DFT results

Compound & Symmetry & Theory & Strongest infrared line [cm-1] & Strongest infrared line's intensity [km/mol] & Total infrared intensity [km/mol] & Highest polar longitudinal frequency [cm-1] \\
\hline
Bi2CaF12 & P-1 & r²SCAN+rVV10 and r²SCAN & 528 & 517 & 2726 & 617 \\
CdMg2Se5Zn2 & Imm2 & r²SCAN+rVV10 and r²SCAN & 283 & 363 & 2169 & 327 \\
lithium hexafluorotitanate & P42/mnm & DFT (r2SCAN) & 525 & 1062 & 3936 & 719 \\
AlPSi & P3m1 & DFT (r2SCAN) & 436 & 461 & 1040 & 504 \\